Q: What does r²SCAN give for YRhGa (space group Pnma)?
A: The density is 7.69 g cm⁻³, the decomposition energy (negative if stable) is -44 meV/atom, the E<sub>coh</sub> per atom is 5.08 eV atom⁻¹ and the N(E<sub>F</sub>) is 0.57 per eV per atom.

Task: estimate the r²SCAN+rVV10 result for Y2Ru3Ge5 (space group Ibam).
Answer: density 8.07 g cm⁻³, decomposition energy (negative if stable) -40 meV/atom, E<sub>coh</sub> per atom 5.60 eV atom⁻¹ and N(E<sub>F</sub>) 0.14 per eV per atom

Q: What does r²SCAN+U give for Rb<sub>2</sub>CrSe<sub>3</sub> (space group Cmcm)?
A: The density is 4.04 g cm⁻³, the decomposition energy (negative if stable) is 97 meV/atom and the N(E<sub>F</sub>) is 0.39 per eV per atom.

Q: What does r²SCAN+rVV10 give for CsDy<sub>2</sub>Cu<sub>3</sub>S<sub>5</sub> (space group Cmcm)?
A: The density is 5.89 g cm⁻³ and the decomposition energy (negative if stable) is -7 meV/atom.

Q: What does r²SCAN give for Mg2CoCr3S8 (space group R-3m)?
A: The density is 3.37 g cm⁻³, the decomposition energy (negative if stable) is 37 meV/atom and the E<sub>coh</sub> per atom is 4.13 eV atom⁻¹.

Task: estimate the r²SCAN result for Mg2FeIr5B2 (space group P4/mbm).
Answer: density 14.09 g cm⁻³, decomposition energy (negative if stable) -53 meV/atom, E<sub>coh</sub> per atom 6.09 eV atom⁻¹ and N(E<sub>F</sub>) 0.27 per eV per atom

Q: What does r²SCAN give for LaRhPt3B (space group P6/mmm)?
A: The density is 14.06 g cm⁻³, the decomposition energy (negative if stable) is 107 meV/atom, the E<sub>coh</sub> per atom is 6.18 eV atom⁻¹ and the N(E<sub>F</sub>) is 0.74 per eV per atom.

Task: estimate the r²SCAN result for Y<sub>4</sub>InN<sub>3</sub> (space group P6<sub>3</sub>/mmc).
Answer: density 5.95 g cm⁻³, decomposition energy (negative if stable) 31 meV/atom, E<sub>coh</sub> per atom 5.75 eV atom⁻¹ and N(E<sub>F</sub>) 0.23 per eV per atom

Q: What does r²SCAN give for Cs2TcCl6 (space group Fm-3m)?
A: The density is 3.45 g cm⁻³, the decomposition energy (negative if stable) is -181 meV/atom and the E<sub>coh</sub> per atom is 3.44 eV atom⁻¹.

Q: What does r²SCAN give for Fe<sub>3</sub>Rh<sub>4</sub>Ge (space group P4/mmm)?
A: The density is 10.15 g cm⁻³, the decomposition energy (negative if stable) is 20 meV/atom, the E<sub>coh</sub> per atom is 5.26 eV atom⁻¹ and the N(E<sub>F</sub>) is 0.37 per eV per atom.

Task: estimate the r²SCAN+U result for MgW<sub>2</sub>O<sub>6</sub> (space group Pmn2<sub>1</sub>).
Answer: density 7.78 g cm⁻³ and decomposition energy (negative if stable) 133 meV/atom

Q: What does r²SCAN give for Cd2Nb2O7 (space group Fd-3m)?
A: The density is 6.19 g cm⁻³, the decomposition energy (negative if stable) is 13 meV/atom and the E<sub>coh</sub> per atom is 5.52 eV atom⁻¹.
Measurements on it find a density of 6.2 g/cm³ (cubic).